polar o-phase (Pca21) Hf0.5Zr0.5O2 (100) film with 3 layers of metal ions and vacuum on both sides, c-axis polarization, alternating hafnium and zirconium planes, uncovered surfaces | LDA on r2SCAN+rVV10 geometries (remark: not checked against measurements) | ΔE_bulk of the parent phase relative to the m-phase (P21/c): 43.3 meV per cation
a free-standing (101) film of 6 cation layers cut from polar orthorhombic (Pmn21) HfO2, indexed on a 3.4 × 5.1 × 3.8 Å cell, with 2 H2O taken up on each face per 26 Å² cell, faces named by its polarization as cut | PBEsol on r2SCAN+rVV10 geometries (remark: not checked against measurements) | ΔE_bulk of the parent phase relative to the m-phase (P21/c): 115.1 meV per cation